Relaxed structures from a DFT study of the aqueous cleavage of the Al-Sb bond of AlCl2(H2O)-SbH2 (a cluster model of AlSb) by H3PO4; 3 further explicit waters

They can include metastable forms and fragments. Learned potentials proposed many of the starting structures.

The reactants' complex (1 Al, 2 Cl, 13 H, 8 O, 1 P and 1 Sb atoms, singlet), relaxed in B3LYP-D4 in a continuum of water:
26
pbc="F F F"
O 0.874 -0.075 -1.49
Al 2.412 0.764 -0.96
Cl 1.765 2.739 -0.236
Cl 3.547 1.096 -2.788
Sb 3.499 -0.694 0.967
O -2.59 -0.863 -0.918
P -2.52 0.677 -1.22
O -2.628 1.456 0.125
O -3.861 0.992 -1.989
O -1.362 1.066 -2.074
O 0.139 -1.043 2.46
O -0.618 1.492 1.661
O -0.337 -1.886 -0.045
H 0.525 -0.842 -0.936
H 0.042 0.431 -1.786
H 4.973 0.19 0.933
H 4.116 -1.865 -0.131
H -1.746 -1.289 -0.56
H -1.793 1.444 0.747
H -4.687 0.828 -1.5
H -0.289 -1.434 3.239
H 1.097 -1.097 2.629
H -0.342 0.595 1.968
H 0.142 1.843 1.161
H -0.182 -2.834 -0.175
H -0.179 -1.691 0.917

The products' complex (1 Al, 2 Cl, 13 H, 8 O, 1 P and 1 Sb atoms, singlet), relaxed in B3LYP-D4 in a continuum of water:
26
pbc="F F F"
O -0.783 1.914 0.742
Al 0.576 1.384 1.818
Cl 1.881 3.07 2.074
Cl -0.266 0.694 3.662
Sb -1.008 -2.821 1.647
O 0.862 -1.364 -1.022
P 1.834 -0.441 -0.383
O 2.205 0.81 -1.272
O 3.213 -1.196 -0.201
O 1.415 0.076 1.008
O -2.627 0.25 0.21
O -1.319 -0.198 -2.14
O -0.034 2.144 -1.764
H -0.513 2.168 -0.195
H -1.569 1.248 0.604
H 0.616 -2.797 2.194
H -1.467 -3.924 2.886
H -0.686 -4.108 0.556
H -0.543 -0.72 -1.81
H 3.901 -0.706 0.285
H -2.466 -0.551 0.742
H -2.298 0.011 -0.693
H -0.128 2.899 -2.365
H -1.627 -0.637 -2.947
H 1.421 1.39 -1.516
H -0.591 1.404 -2.12

An intermediate (1 Al, 2 Cl, 13 H, 8 O, 1 P and 1 Sb atoms, singlet), relaxed in B3LYP-D4 in a continuum of water:
26
pbc="F F F"
O 1.522 2.561 0.316
Al -1.775 0.419 0.795
Cl -1.75 2.602 0.522
Cl -3.734 -0.275 0.069
Sb -1.095 -0.309 3.251
O 1.336 -1.551 0.523
P 0.417 -1.28 -0.689
O 1.235 -0.899 -1.948
O -0.593 -0.173 -0.405
O -0.265 -2.639 -0.976
O 2.266 1.402 -2.034
O -2.58 -2.541 -2.024
O 2.312 0.393 1.763
H -1.186 -2.606 -1.445
H 1.909 3.422 0.54
H -2.665 0.01 3.883
H -1.507 -1.952 2.944
H 1.745 -0.725 1.032
H 2.034 1.223 1.297
H 0.554 2.683 0.378
H 1.653 0.058 -1.984
H 1.993 1.893 -1.217
H -2.566 -2.201 -2.934
H -3.046 -1.857 -1.505
H 1.871 0.427 2.628
H 1.915 1.917 -2.778

The products' complex (1 Al, 2 Cl, 13 H, 8 O, 1 P and 1 Sb atoms, singlet), relaxed in B3LYP-D4 in a continuum of water:
26
pbc="F F F"
O -1.714 1.985 -0.696
Al -0.452 -1.395 1.152
Cl -1.903 -2.936 2.018
Cl 1.445 -2.606 1.677
Sb 0.721 0.402 -3.2
O 0.512 -0.046 0.334
P 1.351 1.149 0.773
O 2.833 1.007 0.213
O 0.791 2.424 0.026
O 1.441 1.326 2.255
O -2.037 -0.347 0.643
O -0.588 -2.259 -0.612
O -0.401 -0.445 2.865
H 0.311 0.264 2.864
H -2.381 2.684 -0.603
H 2.296 0.861 -2.678
H 1.31 0.078 -4.784
H -2.826 -0.345 1.206
H -1.948 0.543 0.212
H -0.172 2.343 -0.242
H -0.545 -3.229 -0.641
H -0.274 -0.987 3.66
H 0.014 -1.93 -1.306
H 1.015 -1.233 -2.736
H 2.882 0.918 -0.758
H -1.682 1.771 -1.645
